Computed values

Crystal; Symmetry; System; Theory; Remark; Result
MgMnIn4Se3S5; Cm; -; PBEsol+DMFT; -; "largest lasting moment of a d shell in the paramagnet 4.493 μB; largest instantaneous moment of a d shell 4.537 μB"
(100) MnNi5 surface; Cmmm; 7.0-Å-thick slab; vdW-DF-cx; -; work function 4.59 eV
MnZnF4; P21/c; (010) surface, 4.8 Å film; LDA+U; not the ground state; ionization potential 7.44 eV
MnSn2O2Cl2; C2/m; sheet, 1 layer; LDA; not the ground state; ionization potential 4.95 eV